First-principles data

compound & space group & system & theory & remark & result \\
\hline
InPd2Ti (10-10) surface & P6_3/mmc, #194 & 7.6 Å thick & optPBE-vdW & doubtful: it includes the strain energy of another functional's geometry & surface energy 1.53 J/m2 \\
In6Ti5Hf (001) surface & Immm, #71 & 19.0 Å thick & r2SCAN & - & surface energy 1.36 J/m2 \\
La3NTeSe & P2_1/m, #11 & - & r2SCAN & - & density of states within about 0.4 eV of the Fermi level 0.456 states/eV per atom \\
AlAgSe2 (101) surface & P4_2/m, #84 & 8.6 Å thick & PBEsol & - & electron affinity 3.67 eV \\
MnTe2 & Pa-3, #205 & - & HSE06 & - & magnetic moment 0.34 μB/atom \\
PdPt5 (110) surface & P4/mmm, #123 & 3.9 Å thick & r2SCAN & - & surface energy 2.04 J/m2 \\
CdAs2 & I4_122, #98 & Cr-on-Cd substitution (Cr_Cd), 1 in every 16 substituted & HSE06 & - & substitution energy 0.48 eV \\
Sn7Ru5 & I4mm, #107 & Bi-on-Sn substitution (Bi_Sn) (site 3 of 3), with 14.3% bismuth & PBEsol & doubtful: the average over energy may be far from the value at the Fermi level itself, and can even change the other way & density of states within about 0.4 eV of the Fermi level 0.707 states/eV per atom \\
RhPd5 & Cmmm & (100) surface, 7.7 Å film & HSE06 & doubtful & density of states within about 0.2 eV of the Fermi level 1.157 states/eV per atom \\
Pt7Mg & Fm-3m, #225 & Ag-on-Pt substitution (Ag_Pt) (next to 12 Pt), 1 in every 28 substituted & HSE06 & - & density of states within about 0.4 eV of the Fermi level 0.792 states/eV per atom \\
Ga2Pd2ScLa & - & thin (10-10)-oriented layer, around 12 Å in thickness & HISS & - & density of states within about 0.2 eV of the Fermi level 0.517 states/eV per atom \\
Hg2MgSTe2 & Cm, #8 & P-on-Te substitution (P_Te) (next to 3 Hg and 1 Mg), 1 in every 12 substituted & r2SCAN+SOC & doubtful: it includes the strain energy of another functional's geometry & substitution energy 1.29 eV \\
In4Cu15 & P4/mmm, #123 & Pt-on-Cu substitution (Pt_Cu) (site 2 of 6), with 6.67% platinum & HSE06 & - & density of states within about 0.4 eV of the Fermi level 0.245 states/eV per atom \\
Al4NiIrRu2 & R-3m, #166 & neutral Ir vacancy (V_Ir), 32 atoms per supercell, pure elements as reference & PET-OMat-S (machine-learned potential) & - & formation energy 2.71 eV \\
Ga4AuPd3Sr2 & P-4m2, #115 & Zn-on-Ga substitution (Zn_Ga) (site 1 of 3), 1 in every 16 substituted & r2SCAN+rVV10 & - & density of states within about 0.4 eV of the Fermi level 0.470 states/eV per atom \\
HfZrSn & P4/nmm & (100) surface, 10.2 Å film & LDA & - & density of states within about 0.2 eV of the Fermi level 1.216 states/eV per atom \\